{"formula": "HT-clinoenstatite magnesium metasilicate", "case": "+3% biaxial strain in the (001) plane", "xc": "PBE0", "calculated band gap [eV]": 7.21, "observed": "unstrained MgSiO3 (enstatite, Pbca): band gap = 8.8 eV (300 K, normal-incidence specular reflectance)"}
{"formula": "potassium trisulfide", "sg": "Cmc2_1, No. 36", "xc": "r2SCAN", "calculated band gap [eV]": 1.63}
{"formula": "Pb2ZrTiO6", "sg": "Fm-3m", "case": "on the lattice of Ba2ZrTiO6", "xc": "HSE06", "calculated band gap [eV]": 3.76}
{"formula": "LuInGa2O6", "sg": "R3, No. 146", "xc": "HSE06@PBE", "calculated band gap [eV]": 4.32}
{"formula": "Pb2HfSnO6", "sg": "I4mm, No. 107", "xc": "AM05", "calculated band gap [eV]": 2.40}
{"formula": "IrRu3", "sg": "Cmmm, No. 65", "case": "at 4 GPa", "xc": "LDA (VWN)", "calculated band gap [eV]": 0.00}
{"formula": "Ba3SnTi2O9", "sg": "P4/mmm, No. 123", "case": "at 16 GPa", "xc": "PBE0", "calculated band gap [eV]": 4.06}
{"formula": "Hf3S4Se2", "case": "isolated sheet, -0.75% biaxial strain in its plane", "xc": "HSE06@PBE", "calculated band gap [eV]": 1.73}
{"formula": "Mo4FeS8", "sg": "F-43m, No. 216", "xc": "PBEsol", "calculated band gap [eV]": 0.00}
{"formula": "BaTaO3", "sg": "P6_3/mmc, No. 194", "xc": "PBE", "calculated band gap [eV]": 0.00}
{"formula": "Mg2CaHgO4", "sg": "R3m, No. 160", "case": "at 10 GPa", "xc": "PBE+D3(BJ)", "calculated band gap [eV]": 1.48}
{"formula": "NiCoB2", "sg": "Pmn2_1, No. 31", "xc": "r2SCAN", "calculated band gap [eV]": 0.00}
{"formula": "MoCoSi", "sg": "P-62m, No. 189", "case": "-1.5% uniaxial strain along [11-20]", "xc": "PBE", "calculated band gap [eV]": 0.00}
{"formula": "Cd2SSe", "sg": "P3m1, No. 156", "xc": "HSE06@PBE", "calculated band gap [eV]": 1.63}
{"formula": "BiSbTe2", "sg": "P3m1", "case": "on the lattice of BiSbSe2", "xc": "PBE+D3(BJ)", "calculated band gap [eV]": 0.00}
{"formula": "ScYO3", "sg": "P3m1", "xc": "GW (G0W0 from PBE)", "calculated band gap [eV]": 5.47, "observed": "ScYO3 (phase not stated): band gap = 5.8 eV (film, co-sputtered on Ge)"}
{"formula": "BiIn2GaSe6", "sg": "R3", "case": "+3.6% shear strain between [11-20] and [0001]", "xc": "PBE0@PBE", "calculated band gap [eV]": 1.72}
{"formula": "perovskite potassium magnesium fluoride", "sg": "Pm-3m, No. 221", "xc": "GW (G0W0 from PBE)", "calculated band gap [eV]": 11.37}
{"formula": "zirconium nitride", "sg": "P6_3/mmc, No. 194", "case": "-1.5% biaxial strain in the (11-20) plane", "xc": "r2SCAN", "calculated band gap [eV]": 0.00, "observed": "unstrained ZrN (phase not stated): band gap = 0 eV (metallic, no gap)"}
{"formula": "PdBi2", "sg": "Pnnm", "xc": "r2SCAN+rVV10", "calculated band gap [eV]": 0.00, "observed": "PdBi2 (α, C2/m): band gap = 0 eV (a metal, no gap)"}
{"formula": "HfTiS6", "case": "isolated sheet, -2% biaxial strain in its plane", "xc": "PBEsol", "calculated band gap [eV]": 0.21}
{"formula": "SrTiO3", "sg": "P63/mmc", "xc": "PBE", "calculated band gap [eV]": 1.83, "observed": "SrTiO3 (Pm-3m): band gap = 3.2 eV (bulk)"}
{"formula": "WMoO2S2", "sg": "P-6m2, No. 187", "case": "-1% biaxial strain in the (0001) plane", "xc": "PBE", "calculated band gap [eV]": 0.00}
{"formula": "AlB3N4", "sg": "Pmm2, No. 25", "xc": "r2SCAN", "calculated band gap [eV]": 2.88}
{"formula": "HfSSe", "sg": "P3m1, No. 156", "case": "+3% biaxial strain in the (0001) plane", "xc": "PBE0", "calculated band gap [eV]": 2.17}
{"formula": "GeSi3O8", "sg": "P-4m2, No. 115", "case": "at 6 GPa", "xc": "HSE06@PBE", "calculated band gap [eV]": 6.86}
{"formula": "Li3AgCl3Br", "sg": "I4mm, No. 107", "case": "-2% uniaxial strain along [110]", "xc": "PBE", "calculated band gap [eV]": 2.46}
{"formula": "HfZrO4", "sg": "Pc", "xc": "PBE", "calculated band gap [eV]": 3.98}
{"formula": "NiMnSb", "sg": "I-4m2", "xc": "SCAN", "remark": "not the ground state", "calculated band gap [eV]": 0.00, "observed": "NiMnSb (C1_b half-Heusler, F-43m): band gap = 0 eV (metallic, no gap)"}
{"formula": "Zn2TeSe", "sg": "P-4m2, No. 115", "case": "+1% biaxial strain in the (100) plane, other dimensions held", "xc": "mBJ", "calculated band gap [eV]": 2.06, "observed": "unstrained ZnSe0.5Te0.5 (alloy, F-43m): band gap = 2.12 eV"}
{"formula": "In2ClBr", "case": "isolated sheet", "xc": "HSE06@PBE", "calculated band gap [eV]": 3.11}
{"formula": "YSc2N3", "sg": "P-3m1", "case": "+1.6% uniaxial strain along [1-100]", "xc": "PBE", "calculated band gap [eV]": 0.00}